crystal & system & theory & remark & result \\
\hline
gaseous SnH2(CF3) & name: dihydrido(trifluoromethyl)tin & G0W0@ωB97X-D3(BJ)//ωB97X-D3(BJ) & not checked against measurements & binding energy of occupied level 13 (counted from the highest, with levels of like energy grouped) 19.8 eV; binding energy of occupied level 14 (counted from the highest, with levels of like energy grouped) 23.1 eV; binding energy of occupied level 15 (counted from the highest, with levels of like energy grouped) 37.8 eV; binding energy of occupied level 16 (counted from the highest, with levels of like energy grouped) 40.3 eV \\
gaseous HfCl4(OMe2) & name: tetrachloro(dimethyl ether)hafnium & G0W0@ωB97X-D3(BJ)//ωB97X-D3(BJ) & not checked against measurements & binding energy of occupied level 13 (counted from the highest, with levels of like energy grouped) 15.5 eV; binding energy of occupied level 14 (counted from the highest, with levels of like energy grouped) 17.7 eV; binding energy of occupied level 15 (counted from the highest, with levels of like energy grouped) 17.9 eV; binding energy of occupied level 16 (counted from the highest, with levels of like energy grouped) 22.8 eV; binding energy of occupied level 17 (counted from the highest, with levels of like energy grouped) 24.2 eV; binding energy of occupied level 18 (counted from the highest, with levels of like energy grouped) 24.6 eV \\
gaseous YCl2(NMe2) & name: dichloro(dimethylamido)yttrium & G0W0@ωB97X-D3(BJ)//ωB97X-D3(BJ) & not checked against measurements & binding energy of occupied level 13 (counted from the highest, with levels of like energy grouped) 23.1 eV; binding energy of occupied level 14 (counted from the highest, with levels of like energy grouped) 23.6 eV; binding energy of occupied level 15 (counted from the highest, with levels of like energy grouped) 27.3 eV; binding energy of occupied level 16 (counted from the highest, with levels of like energy grouped) 33.1 eV \\
gaseous SiCpMe2 & name: (cyclopentadienyl)dimethylsilicon & G0W0@ωB97X-D3(BJ)//ωB97X-D3(BJ) & not checked against measurements & binding energy of occupied level 13 (counted from the highest, with levels of like energy grouped) 15.3 eV; binding energy of occupied level 14 (counted from the highest, with levels of like energy grouped) 15.7 eV; binding energy of occupied level 15 (counted from the highest, with levels of like energy grouped) 17.1 eV; binding energy of occupied level 16 (counted from the highest, with levels of like energy grouped) 17.8 eV; binding energy of occupied level 17 (counted from the highest, with levels of like energy grouped) 18.1 eV; binding energy of occupied level 18 (counted from the highest, with levels of like energy grouped) 22.1 eV \\
gaseous Ti(tBu)Cl3 & name: (tert-butyl)trichlorotitanium & G0W0@ωB97X-D3(BJ)//ωB97X-D3(BJ) & not checked against measurements & binding energy of occupied level 13 (counted from the highest, with levels of like energy grouped) 18.5 eV; binding energy of occupied level 14 (counted from the highest, with levels of like energy grouped) 22.9 eV; binding energy of occupied level 15 (counted from the highest, with levels of like energy grouped) 24.3 eV; binding energy of occupied level 16 (counted from the highest, with levels of like energy grouped) 24.7 eV; binding energy of occupied level 17 (counted from the highest, with levels of like energy grouped) 25.7 eV \\
gaseous GeHEt3 & name: triethylgermane & G0W0@ωB97X-D3(BJ)//ωB97X-D3(BJ) & not checked against measurements & binding energy of occupied level 13 (counted from the highest, with levels of like energy grouped) 20.6 eV; binding energy of occupied level 14 (counted from the highest, with levels of like energy grouped) 23.9 eV; binding energy of occupied level 15 (counted from the highest, with levels of like energy grouped) 24.3 eV \\
gaseous CoCp(NCMe) & name: (acetonitrile)(cyclopentadienyl)cobalt & G0W0@ωB97X-D3(BJ)//ωB97X-D3(BJ) & not checked against measurements; a ground state's spin is unsure & binding energy of occupied level 13 (counted from the highest, with levels of like energy grouped) 12.7 eV; binding energy of occupied level 14 (counted from the highest, with levels of like energy grouped) 12.8 eV; binding energy of occupied level 15 (counted from the highest, with levels of like energy grouped) 12.8 eV; binding energy of occupied level 16 (counted from the highest, with levels of like energy grouped) 12.8 eV; binding energy of occupied level 17 (counted from the highest, with levels of like energy grouped) 13.5 eV; binding energy of occupied level 18 (counted from the highest, with levels of like energy grouped) 13.5 eV \\
gaseous SiCl(OH)2 & name: chlorodihydroxosilicon & G0W0@ωB97X-D3(BJ)//ωB97X-D3(BJ) & not checked against measurements & binding energy of occupied level 13 (counted from the highest, with levels of like energy grouped) 17.6 eV; binding energy of occupied level 14 (counted from the highest, with levels of like energy grouped) 20.0 eV; binding energy of occupied level 15 (counted from the highest, with levels of like energy grouped) 25.4 eV; binding energy of occupied level 16 (counted from the highest, with levels of like energy grouped) 31.9 eV; binding energy of occupied level 17 (counted from the highest, with levels of like energy grouped) 32.5 eV \\